Simulation summary

r²SCAN+D3(BJ) run on In2GaAsPSb [P1] finished: ΔE_mix vs. Cm In2GaAs2Sb and Cm In2GaP2Sb = -4.176 meV/atom